Computed values

Compound	Case	Method	Remark	Reaction enthalpy at 298 K [eV]
reaction MoO2(acac)2(g) + 4 HCOOH(g) → Mo(s) + 11 HCHO(g) + 3 CO(g)	acac: acetylacetonate	ωB97M-V with measured sublimation enthalpies	this method missed its lab check	12.16
reaction Ni(acac)2(g) + 23/2 O2(g) → Ni(s) + 10 CO2(g) + 7 H2O(g)	acac: acetylacetonate	ωB97M(2) with measured sublimation enthalpies	the same calculation in ωB97M-V missed its lab check	-49.27
the reaction 5 Ti(N(CH3)2)4(g) + 4 SiCl4(g) → Ti5Si4(s) + 20 CH3NCH2(g) + 2 H2(g) + 16 HCl(g)	-	ωB97M(2) with measured sublimation enthalpies and rev-vdW-DF2's formation energy of the solid	the same calculation in ωB97M-V missed its lab check	33.49
reaction Ir(EtCp)(chd)(g) + 3/2 O3(g) → Ir(s) + cyclo[C(CHCH3)CHCHCHCH](g) + C6H6(g) + 3/2 O2(g) + 3/2 H2O(g)	chd: 1,3-cyclohexadiene	ωB97M(2) with measured sublimation enthalpies	the same calculation in ωB97M-V missed its lab check	-4.87
reaction Ti(CH3)2Cp2(g) + 2/3 Si3H8(g) → TiSi2(s) + 2 CpH(g) + 1/2 C2H4(g) + 5/3 H2(g) + CH4(g)	-	ωB97M-V with measured sublimation enthalpies and rev-vdW-DF2's formation energy of the solid	this method missed its lab check	-0.99
reaction Ni(iPr-amd)2(g) + 2 SiH3CH3(g) → NiSi2(s) + 7 C2H2(g) + 4 HCN(g) + 14 H2(g)	iPr-amd: N,N'-diisopropylacetamidinate	ωB97M-V with measured sublimation enthalpies and rev-vdW-DF2's formation energy of the solid	this method missed its lab check	24.09
the reaction 5 TiCpCl3(g) + 21 SiH3Cl(g) → Ti5Si3(s) + 5 CpH(g) + 18 SiH2Cl2(g) + 11 H2(g)	-	CCSD(T) with measured sublimation enthalpies and rev-vdW-DF2's formation energy of the solid	-	3.27
reaction Ru(Me-amd)2(CO)2(g) + 6 AlH3(N(CH3)3)(g) → RuAl6(s) + 6 N(CH3)3(g) + 4 HCN(g) + 2 CO(g) + 8 H2(g) + 4 CH4(g)	Me-amd: N,N'-dimethylacetamidinate	CCSD(T) with measured sublimation enthalpies and rev-vdW-DF2's formation energy of the solid	-	1.19
the reaction ScCp3(g) + 3 Al(C2H5)3(g) → Al3Sc(s) + 3 CpH(g) + 9 C2H4(g) + 3 H2(g)	-	CCSD(T) with measured sublimation enthalpies and rev-vdW-DF2's formation energy of the solid	-	8.59
the reaction Ni(CO)4(g) + Al(CH3)3(g) → NiAl(s) + 3/2 C2H6(g) + 4 CO(g)	-	ωB97M(2) with measured sublimation enthalpies and rev-vdW-DF2's formation energy of the solid	the same calculation in ωB97M-V missed its lab check	2.00
the reaction 1/2 Co2(CO)8(g) + 4 N2O(g) → Co(s) + 4 CO2(g) + 4 N2(g)	-	ωB97M-V with measured sublimation enthalpies	this method missed its lab check	-14.94
reaction Rh(MeCp)(chd)(g) + 12 HCOOH(g) → Rh(s) + 24 CO(g) + 39/2 H2(g)	chd: 1,3-cyclohexadiene	ωB97M-V with measured sublimation enthalpies	this method missed its lab check	18.25
reaction MoOCl4(g) + 4 SiH2I2(g) → MoSi2(s) + SiCl4(g) + SiI2(g) + H2O(g) + 6 HI(g)	-	ωB97M-V with measured sublimation enthalpies and rev-vdW-DF2's formation energy of the solid	this method missed its lab check	-0.97
reaction Ru(dmbd)(CO)3(g) + Al(C2H5)3(g) → RuAl(s) + dmbd(g) + 3 C2H4(g) + 3 CO(g) + 3/2 H2(g)	dmbd: 2,3-dimethylbutadiene	CCSD(T) with measured sublimation enthalpies and rev-vdW-DF2's formation energy of the solid	-	2.89
reaction Ni(acac)2(g) + 5 AlH(CH3)2(g) → NiAl3(s) + 2 Al(acac)(CH3)2(g) + 5/2 H2(g) + 6 CH3(g)	acac: acetylacetonate	CCSD(T) with measured sublimation enthalpies and rev-vdW-DF2's formation energy of the solid	-	1.83
reaction NbH3Cp2(g) + 4 SiH3Cl(g) → NbSi2(s) + 2 CpH(g) + 2 SiH2Cl2(g) + 9/2 H2(g)	-	ωB97M-V with measured sublimation enthalpies and rev-vdW-DF2's formation energy of the solid	this method missed its lab check	-1.33